First-principles data

| compound | symmetry | system | functional | remark | result |
|---|---|---|---|---|---|
| trirutile NiTa2O6 | - | point defect Si_Ni, 1 in 4 | DFT-HSE06 | - | calculated widest gap near the Fermi level 2.752 eV; net spin moment of the cell 4 μB; largest spin moment on one atom 1.735 μB |
| CuZnF5 | C2/c, no. 15 | point defect O_F (site 1 of 3), 1 in 20 | DFT-HSE06 | not the ground state; doubtful: the result may have an error that comes from the set-up or the analysis | calculated widest gap near the Fermi level 2.257 eV |
| LiAg3I4 | I-42m, no. 121 | - | optB88-vdW | - | calculated widest gap near the Fermi level 1.891 eV; calculated gap between filled and empty levels 1.891 eV |
| MgZrTa2O8 | P2 | neutral O vacancy (site 1 of 4), 24-atom cell | DFT-r2SCAN | - | calculated widest gap near the Fermi level 2.621 eV; calculated gap between filled and empty levels 1.389 eV |